DFT results

| compound | symmetry | system | experimental value | method | magnetic moment [Bohr magnetons per atom] |
|---|---|---|---|---|---|
| Heusler FeCo2Si | - | +5.4% [001]/[110] shear strain | unstrained FeCo2Si (L2_1, Fm-3m): saturation moment per atom = 1.477 μB (10.2 K) | DFT (LDA) | 1.24 |
| cobalt monoaluminide | P2_13 | constrained to the PtAl lattice | - | DFT-HSE06 | 0.78 |
| VTaS2Se2 | R3m | - | - | optB88-vdW | 0.14 |
| Ni2Pt | P-3m1 | - | - | r²SCAN+SOC | 0.59 |
| AlCu4Co2 | C2/m | -3% (001) biaxial strain, out-of-plane dimension fixed | - | DFT-r2SCAN | 0.37 |
| Ti2V2O7 | Fd-3m | - | - | DFT (LDA) | 0.36 |
| VHf3S8 | R-3m | - | - | DFT-PBEsol | 0.08 |
| tetragonal rutile vanadium(IV) oxide | - | under uniaxial strain of +3% in the [110] direction | - | DFT-r2SCAN | 0.33 |